With r²SCAN, we obtain for the (102) tetragonal Ga2ZnSiAs4 surface (I-42m, tetragonal) (remark: on (102), N next to Si, H to As) a ΔE‡_diss(NH3*, r²SCAN) of 0.86 eV, a r2SCAN transition-state energy for NH3 dissociation of -0.68 eV and a final-state energy for NH3 dissociation onto adjacent sites (r2SCAN) of -1.32 eV. With r²SCAN, we obtain for hexagonal AuTa4C3 (P6_3/mmc, hexagonal) an E_form of -0.59 eV/atom. Calculations on the (110) tetragonal AlGaNa2Se4 surface (I-42m, tetragonal) with r²SCAN yield a surface formation energy of 0.18 J m-2. Calculations on trigonal Sn2AuPt (P-3m1, trigonal) with RPBE (remark: on (10−10)) yield an E_pzc from RPBE of -0.44 V and an EDL capacitance calculated with the RPBE functional of 17.9 μF/cm².